clean Mo(110) surface, surface Mo atom (bonded to 10 Mo, and to Si of the adsorbate; 0.1 Å above the adsorbate-free surface's top heavy atom) beside the adsorbed product of the step SiH3* → SiH2* + H* (earlier: SiH4 dissociates at its bond to H), areal coverage of 0.89 per square nanometer by PBEsol ΔSCF on r2SCAN+rVV10 geometries (remark: its lab check passed, but had no case like this; the product may have lower forms) -> BE(Mo 3d5/2) relative to the Fermi edge with single-line experimental calibration 227.75 eV, molybdenum 3d5/2 core-electron binding energy shift (ΔCEBE) from the same level in the substrate -0.14 eV